Within LDA, the In_Mo defect in molybdenum diphosphide (MoP2) (Cmc21) (12.5% In doping) is found to have a density of states within about 0.4 eV of the Fermi level of 0.268 states/eV per atom.

Within BLYP, the La_Y defect in FeSiY (P4/nmm) (1 in every 8 substituted) is found to have a density of states within about 0.4 eV of the Fermi level of 0.846 states/eV per atom.